{"compound": "GaAu₄Cu₈", "space_group": "Pmm2", "method": "r2SCAN", "average interband dielectric loss factor ε″ over the 800–2500 nm band": 54}
{"compound": "Cu₂Ni₂La₃Ge₂Si₂", "space_group": "Immm", "method": "r2SCAN", "average interband dielectric loss factor ε″ over the 800–2500 nm band": 28}
{"compound": "PdGe₂", "space_group": "Cmce", "method": "r2SCAN", "average interband dielectric loss factor ε″ over the 800–2500 nm band": 37}
{"compound": "Ba2TlIn", "space_group": "Amm2", "method": "r2SCAN", "average interband dielectric loss factor ε″ over the 800–2500 nm band": 31}
{"compound": "kappa-phase Mo₄Hf₉B", "method": "r2SCAN", "average interband dielectric loss factor ε″ over the 800–2500 nm band": 45}
{"compound": "ZrGa3", "space_group": "I4/mmm", "method": "r2SCAN", "average interband dielectric loss factor ε″ over the 800–2500 nm band": 16}
{"compound": "GaCu₄Th₂Si₃", "space_group": "P4̄m2", "method": "r2SCAN", "average interband dielectric loss factor ε″ over the 800–2500 nm band": 30}
{"compound": "In₈CuMg₂", "space_group": "P4/mmm", "method": "r2SCAN", "average interband dielectric loss factor ε″ over the 800–2500 nm band": 71}
{"compound": "EuRh6Si4", "space_group": "P-6m2", "method": "r2SCAN", "average interband dielectric loss factor ε″ over the 800–2500 nm band": 33}
{"compound": "ZrEuAs₂", "space_group": "R3̄m", "method": "r2SCAN", "average interband dielectric loss factor ε″ over the 800–2500 nm band": 19}
{"compound": "SnZrSc₂", "space_group": "P4/mmm", "method": "r2SCAN", "average interband dielectric loss factor ε″ over the 800–2500 nm band": 34}
{"compound": "Sn₆Ru₄Ca", "space_group": "I4̄2m", "method": "r2SCAN", "average interband dielectric loss factor ε″ over the 800–2500 nm band": 18}
{"compound": "Zn₅AgRh₄", "space_group": "P4/mmm", "method": "r2SCAN", "average interband dielectric loss factor ε″ over the 800–2500 nm band": 24}
{"compound": "TiRuAs", "space_group": "P-62m", "method": "r2SCAN", "average interband dielectric loss factor ε″ over the 800–2500 nm band": 33}
{"compound": "Sc₆C₂NS₂", "space_group": "C2/m", "method": "r2SCAN", "average interband dielectric loss factor ε″ over the 800–2500 nm band": 10}
{"compound": "Fe₂La₃Si₂N₃", "space_group": "I4/mmm", "method": "r2SCAN", "average interband dielectric loss factor ε″ over the 800–2500 nm band": 8.0}
{"compound": "Na5Sn2", "space_group": "R-3m", "method": "r2SCAN", "average interband dielectric loss factor ε″ over the 800–2500 nm band": 11}
{"compound": "Ru₂As₃", "space_group": "C2/m", "method": "r2SCAN", "average interband dielectric loss factor ε″ over the 800–2500 nm band": 18}
{"compound": "Nb6PdAu", "space_group": "Cmmm", "method": "r2SCAN", "average interband dielectric loss factor ε″ over the 800–2500 nm band": 63}
{"compound": "Ir₁₂Sr₂Si₇", "space_group": "P3̄", "method": "r2SCAN", "average interband dielectric loss factor ε″ over the 800–2500 nm band": 34}
{"compound": "Au₃Cu₄Pd₂", "space_group": "C2/m", "method": "r2SCAN", "average interband dielectric loss factor ε″ over the 800–2500 nm band": 15}
{"compound": "Cr₂LaC₂", "space_group": "Fddd", "method": "r2SCAN", "average interband dielectric loss factor ε″ over the 800–2500 nm band": 30}
{"compound": "Sr2ZrPd3As4", "space_group": "P-4m2", "method": "r2SCAN", "average interband dielectric loss factor ε″ over the 800–2500 nm band": 13}
{"compound": "Zr4NiGa3", "space_group": "Pmm2", "method": "r2SCAN", "average interband dielectric loss factor ε″ over the 800–2500 nm band": 40}